Computed values

Crystal	System	Functional	Remark	Result
the reaction CH3CHCH2* → CH3CHCH* + H* on W(110)	-	rev-vdW-DF2	-	breaking C-H bond distance at the TS 1.63 angstrom; transition-state imaginary-mode wavenumber with immobile slab atoms, sign dropped 811 1/cm; net charge on the adsorbate at the saddle point (Bader partitioning) -1.04 e; ZPE correction to the forward barrier -0.13 eV
dissociation of adsorbed CH3NH2 into adsorbed CH2NH2 and adsorbed H on the Si-terminated (021) surface of C49-TiSi2 (indexed with a < c < b)	-	optB88-vdW//rev-vdW-DF2	the same calculation in rev-vdW-DF2 missed its lab check	forward activation barrier from the adsorbed reactant 1.25 eV; transition-state energy relative to the gas-phase reactant 0.24 eV
amorphous ternary oxide containing indium and zinc in a mole ratio of 2 to 1	O atom (bonded to 4 In; 3.35 Å from the defect) at interstitial H (charge -1; as H on metal; nearest metals In at 1.9 Å, In at 1.9 Å, In at 3.0 Å, In at 3.1 Å and In at 3.4 Å)	HSE06 on r2SCAN geometries	such values missed their lab check; a learned potential made the glass; the structure isn't a minimum in HSE06; usually not the lowest form at this charge	¹⁷O quadrupolar coupling constant C_Q -1.70 MHz
low-density amorphous structure of InGaZnO4 at 5.24 grams per cubic centimetre	Zn atom (neighbours O at 1.84, 1.90 and 1.96 Å; nearest metal In at 2.83 Å; 2.94 Å from the defect) at an O vacancy (charge +2; the missing O was bonded to 1 In, 1 Ga and 1 Zn; nearest metals In at 2.6 Å, Zn at 2.9 Å and Zn at 3.4 Å)	HSE06 on r2SCAN geometries	such values missed their lab check; a learned potential made the glass; includes a lasting rearrangement of the glass	⁶⁷Zn quadrupolar coupling constant C_Q 50.1 MHz; asymmetry parameter η of the electric field gradient tensor 0.60